Simulation summary

Calculations on antisite Ga on the As sublattice (Ga_As) in zincblende GaAs (F-43m) (charge -1, spin 1/2, about C3v symmetry, nucleus: As with 4 Ga at 2.45 to 2.46 Å, 4.1 Å from the atom with the most spin, mean of 3 alike) with DD-PBE0 on HSE06 geometries (remark: the isotropic part lacks core polarization) yield an isotropic part of the ⁷⁵As hyperfine interaction of 31.7 MHz and an axial component T of the As-75 hyperfine tensor (A∥ = a_iso + 2T) of 16.1 MHz.